Calculated properties

Within DFT-r2SCAN, P on Mg's site in MgZn7Se8 (F-43m) (an ordered alloy) is found to have a number of unpaired electrons per defect of charge +3 of 0.0, a number of unpaired electrons per defect of charge +2 of 1, a number of unpaired electrons per defect of charge +1 of 0.0, a number of unpaired electrons per defect of charge 0 of 1, a number of unpaired electrons per defect of charge -1 of 0.0 and a μ_P in the PAW sphere at defect charge state q = +2 of 0.13 μB. Mo on Al's site in α-Al2O3 (R-3c) (charge +1, spin 1, about C1 symmetry) was studied in DD-PBE0 on HSE06 geometries, where its total aluminum spin population equals 0.04 electrons, its total molybdenum spin population equals 1.59 electrons and its total oxygen spin population equals 0.37 electrons. Within DFT-r2SCAN, a free-standing 0.92 nm diameter [001] nanowire of HfSi2 (Cmcm) (15 atoms per repeat, as Hf5Si10) (remark: partly reconstructed from the ideal cut; magnetic here, unlike the bulk, perhaps spuriously) is found to have a N(E<sub>F</sub>) of 0.334 states/(eV atom). Within r2SCAN+rVV10, the band of the symmetric Si-O stretch of O bonded to C and Si (mixed with the motion of the slab's own bonds; the lower in wavenumber of 2 such; one mode per cell) at the reacting site after the step N-H* + Si(nPr)(OMe)3 → N-Si(nPr)(OMe)2* + MeOH on β-Si3N4(0001) with 6.0 NH2 and 6.0 NH per nm² (1.5 nm² cell) (remark: the product may have lower forms; less sure, as it couples to atoms that were held) is found to have a participation of the named motion in the band of 15 %. the reaction Al(CH3CH(CH2)CH3)2(CH3O)* → Al(CH3CH(CH2)CH3)2* + CH3O* on Al-terminated D023-ZrAl3(110) was studied in harmonic transition-state theory on RPBE//rev-vdW-DF2, where its 200 °C forward rate constant, log10(k/s⁻¹) equals 6.8, its 300 °C forward rate constant, log10(k/s⁻¹) equals 8.0, its 400 °C forward rate constant, log10(k/s⁻¹) equals 8.8, its log10(k<sub>rev</sub>/s⁻¹) at 300 °C, per site at unit coverages equals 7.0 and its log10 of the probability of reaction per surface impingement from the gas at 300 °C equals -6.5. the aqueous cleavage of the Si-O bond of Si(OH)3-OAs(OH)2 (a cluster model of arsenic-doped oxide) by two HF (associative reaction path, 1 M etchant as a preformed complex, 3 added explicit waters) was studied in ωB97M-V/SMD//B3LYP-D4 (remark: this method missed its lab check; the change with temperature is unreliable), where its ΔG‡(80 °C, largest rise from reactants or any earlier minimum) equals 65.9 kJ mol⁻¹ and its log10(k<sub>Eyring</sub>/s⁻¹) per bond at 80 °C with 1 mol/L pre-associated etchant equals 3.1. Within r2SCAN molecular dynamics, one impact of a neutral 25 eV Ar atom on fluorinated monoclinic HfO2(-111), with 18.3 F per nm², after adding 3.1 HF per nm² (incident along the normal, aimed at a point 0.1 Å from the highest Hf atom, on a line that passes 0.82 Å from F 1.7 Å above the top and 0.10 Å from Hf at the top, slab at 0 K, at the moment of the greatest force on the projectile) (remark: the total energy wasn't well conserved; one trajectory, not a mean) is found to have a projectile kinetic energy of 14.65 eV. Within binary-encounter-Bethe (BEB) theory on G0W0 levels//ωB97X-D3(BJ), gaseous TeBr (name: tellurium monobromide) (remark: not checked against measurements) is found to have an incident electron energy at maximum ionization cross section of 53 eV. The reaction GeH4(g) → GeH3* + H* (dissociative adsorption; GeH3 goes to the N atom and H to the Al atom) at two bonded surface atoms (bare Al and bare N) on clean (10-10)-oriented AlN surface (slab model with a 1.23 nm² lateral cell) was studied in RPBE//r2SCAN+rVV10 (remark: r2SCAN+rVV10 missed its lab check on barriers), where its activation barrier relative to the adsorbed state equals 0.35 eV, its relative energy of the transition state (zero = separated reactants) equals 0.31 eV and its activation energy of the reverse reaction equals 1.56 eV. Within rev-vdW-DF2, CH3CHI adsorbed on Ir(111) precovered with 2.9 CH2CHCH2 per nm² (1.03 nm² cell) (remark: this method missed its lab check on clean surfaces) is found to have a formation energy referenced to gas-phase CH<sub>4</sub>, HI and H<sub>2</sub> of 0.80 eV. An O atom (bonded to 3 Ga; to 1 In and 3 Ga without the defect; 3.64 Å from the defect) at an O vacancy (charge 0; the missing O was bonded to 1 In and 2 Ga; nearest metals In at 1.4 Å, Ga at 1.5 Å, Ga at 2.5 Å, In at 3.4 Å and Ga at 3.6 Å) in amorphous In-Ga oxide (In:Ga = 1:5) was studied in DFT-r2SCAN (remark: such values missed their lab check; a learned potential made the glass), where its C_Q (e²qQ/h) of ¹⁷O equals 5.54 MHz and its η<sub>Q</sub> equals 0.24. Within DFT-HSE06, the (Hf<sub>Y</sub> + O<sub>i</sub>) complex in cubic O<sub>3</sub>Y<sub>2</sub> (No. 206) (charge 0, spin 1/2, on the Y site with 6 O at a mean 2.28 Å, about C1 symmetry, nucleus: Y with 7 O at 2.24 to 2.49 Å, 2.29 Å from the atom with the most spin) (remark: this charge is never the stable one; the isotropic part lacks core polarization) is found to have an isotropic part of the ⁸⁹Y hyperfine tensor of 7.82 MHz and an anisotropic ⁸⁹Y hyperfine parameter b (A∥ = a + 2b) of -0.67 MHz. Within rev-vdW-DF2 on r2SCAN+rVV10 geometries, one Ne atom in MgSiO<sub>3</sub> in the amorphous state (remark: not checked against measurements; a learned potential made the glass; in some cells counted from a lower form of the glass) is found to have a median E<sub>a</sub> for permeation (highest transition state on the easiest route through the glass vs. the free gas, n = 5 cells) of 1.89 eV and a median E<sub>a</sub> for diffusion (highest transition state on the easiest route through the glass vs. the most stable site, n = 5 cells) of 1.64 eV. an O vacancy holding one H in amorphous In-W oxide (In:W = 14:1) was studied in HISS (remark: a learned potential made the glass; not checked against measurements; only 4 of 12 sites gave a value), where its std. dev. of ΔE<sub>r</sub> per H over sites, vacancy filled from H<sub>2</sub> gas, charge 0 when empty and +1 when filled, Fermi level at the conduction band minimum equals 0.40 eV. Within rev-vdW-DF2, an ordered monolayer of the thiol C11H22S (R-SH → RS* + ½ H2, R = undec-10-enyl) on bare NiAl(110) (4.33 molecules per nm², 1 per cell) (remark: this kind of calculation missed its lab check; such tilts were far too large) is found to have an off-normal tilt of the molecular chains of 44 degrees. Cl-substituted 2H-WSe<sub>2</sub> (P63/mmc, 1% of Se replaced, N_Cl = 3.2×10²⁰ cm⁻³) (bulk layered material, ordered neutral dopants, lattice constants fixed at pristine r2SCAN+rVV10 values, SOC neglected) was studied in LAK on r2SCAN+rVV10 geometries (remark: the same calculation in HSE06 missed its lab check), where its electron Drude effective mass equals 0.647 m0 and its unscreened free-carrier plasma energy equals 0.829 eV. the reactant complex of the gas-phase ligand exchange SiH2(CH3)(N(CH3)2) + AlH3 → SiH3N(CH3)2 + AlH2(CH3) (singlet state) was studied in PBE0-D3(BJ)//ωB97X-D3(BJ) (remark: not checked against measurements), where its H<sub>rel</sub> (298 K, separated reactants as zero) equals -120.5 kJ mol⁻¹. Within HSE06 ΔSCF, an O atom (bonded to 3 Al at 1.82 to 1.87 Å; 2.0 Å from the defect's centre; 1.3 Å into the amorphous Al2O3 from the interface) at an O vacancy (charge +2; 0.6 Å into the amorphous In3GaZn2O8 from the interface) in a stack of amorphous Al2O3 on amorphous In3GaZn2O8 (remark: atoms' shifts narrowly missed their lab check; one small model of the interface; includes a wider rearrangement of the stack; atoms move off their sites) is found to have an O 1s core-level shift relative to the same atom in the defect-free structure of 2.52 eV. gaseous P(OEt) (name: ethoxophosphorus) was studied in G0W0@ωB97X-D3(BJ)//ωB97X-D3(BJ) (remark: not checked against measurements), where its binding energy of occupied level 7, counted from the highest, with levels of like energy grouped equals 14.0 eV, its binding energy of occupied level 8, counted from the highest, with levels of like energy grouped equals 14.6 eV, its binding energy of occupied level 9, counted from the highest, with levels of like energy grouped equals 14.9 eV, its binding energy of occupied level 10, counted from the highest, with levels of like energy grouped equals 15.1 eV, its binding energy of occupied level 11, counted from the highest, with levels of like energy grouped equals 15.6 eV and its binding energy of occupied level 12, counted from the highest, with levels of like energy grouped equals 16.8 eV. A Ga atom (bonded to 4 O; 3.68 Å from the defect) at an O vacancy (charge 0; the missing O was bonded to 1 In and 2 Zn; nearest metals Zn at 1.7 Å, Zn at 1.8 Å, In at 1.8 Å, In at 3.2 Å and Ga at 3.5 Å) in amorphous In-Ga-Zn-O (In:Ga:Zn = 3:1:2) was studied in DFT-r2SCAN (remark: not checked against measurements; a learned potential made the glass; with the core hole its sign may differ), where its initial-state Ga 1s core-level shift (CLS) from the mean Ga binding energy in the defect-free film equals 0.38 eV and its initial-state gallium 1s core-electron binding energy minus that of the same atom without the defect equals -0.04 eV. Within r2SCAN+rVV10, a bilayer of ZrSSe (S-Zr-Se from the bottom) in AbC AcB stacking (atomic planes listed from the bottom, A/B/C for anions and a/b/c for cations) is found to have an interlayer separation measured between the facing planes of atoms of 3.120 angstrom, an interlayer shear phonon frequency with the layers treated as rigid of 14.5 cm^-1 and a LB mode frequency (rigid-layer approximation) of 33.4 cm^-1. Within optB88-vdW//rev-vdW-DF2, Si<sub>3</sub>H<sub>8</sub>* dissociation to SiH<sub>3</sub>SiH<sub>2</sub>SiH<sub>2</sub>* and H* on the Ni/Si-terminated NiSi(111) surface at a preadsorbed Cl coverage of 6.9 nm⁻² (slab area 1.16 × 10⁻¹⁴ cm² per cell) (remark: not checked against measurements; an adsorbed state may be short-lived; the layer rearranges into a higher form than its reference, and a lower one may exist) is found to have a reaction energy with each species adsorbed separately of -0.09 eV. One impact of a neutral 50 eV Ar atom on Mo(110), with half a layer of O in threefold hollows (2×1) (incident at 30° from the normal, on a line that passes 0.18 Å from Mo at the top and 1.82 Å from O 1.1 Å above the top, slab at 0 K, at the moment of the greatest force on the projectile) was studied in RPBE on r2SCAN geometries (remark: not checked against measurements; one trajectory, not a mean), where its system potential energy measured from that of the unperturbed target and the free projectile equals 36.76 eV. Within LAK on r2SCAN geometries, a Zn atom (bonded to 4 O; 3.65 Å from the defect) at interstitial H (charge -1; as a hydroxyl; nearest metals Ga at 2.4 Å, Zn at 2.4 Å, Zn at 2.5 Å, Ga at 3.0 Å and Ga at 3.4 Å) in a-GaZnO (Ga:Zn = 2:1) (remark: such values missed their lab check; a learned potential made the glass; metals trap two of the electrons; includes a lasting rearrangement of the glass; the sign means little, as η is near 1) is found to have a ⁶⁷Zn NMR quadrupolar coupling parameter C_Q of -4.4 MHz.